We ran r2SCAN+rVV10 on zinc blende Al0.67Sc0.33N with C on 2.08% of the anion sites and O on 2.08% of the anion sites (fully relaxed, single Al32Sc16CN46O SQS) (remark: not checked against measurements) and found that its a-axis lattice parameter is 4.533 Å.
When zinc blende GaN doped with 4.17% Cr on the cation sites (fully relaxed, single Ga46Cr2N48 SQS) is calculated with LDA (remark: not checked against measurements), the a-axis lattice parameter is 4.458 Å.